DFT results

When a sheet of HfSnS2Se2 [P2/m] (3 layers) is calculated with LDA, the WF is 6.30 eV.
When the (110) Al2Ru surface [Fm-3m, no. 225] (slab thickness = 10.2 Å) is calculated with SCAN, the WF is 4.49 eV.
When Se_As (next to 2 Ge and 1 Si) in a sheet of Ge3Si3P4As2 (substitution level 1/6) is calculated with PBEsol (remark: doubtful), the WF is 3.91 eV.
When the (11-20) LiMnS2 surface [R-3m, no. 166] (slab thickness = 5.3 Å) is calculated with PBE (remark: not the ground state), the WF is 4.61 eV.
When the (010) surface of Y2AlSnSi2 [C2/m] (8.3 Å film) is calculated with PBEsol, the WF is 3.69 eV.
We ran r2SCAN+rVV10 on the (110) surface of NiCu2 [Fm-3m] (9.4 Å film) and found that its WF is 4.90 eV.
We ran r2SCAN on the (001) IrCoGeSi surface [P2_1, no. 4] (slab thickness = 9.6 Å) and found that its WF is 4.76 eV.
When the (10-10) PtCu5 surface [P-3m1, no. 164] (slab thickness = 4.5 Å) is calculated with PBEsol, the WF is 4.81 eV.
When the (101) Y2BiO2 surface [I4/mmm, no. 139] (slab thickness = 7.4 Å) is calculated with LDA, the WF is 3.03 eV.
When the (10-10) surface of sudburyite (PdSb) [P63/mmc] (14.1 Å film) is calculated with LDA, the WF is 4.83 eV.
When the (001) surface of WMo2 [Fmmm] (6.7 Å film) is calculated with LDA, the WF is 4.66 eV.
We ran PBE on a slab cut parallel to the (010) plane of WRe (slab thickness ca. 9 Å, Miller indices {110} in the underlying cubic lattice, Mn substitution at the outermost Re positions) and found that its WF is 4.66 eV.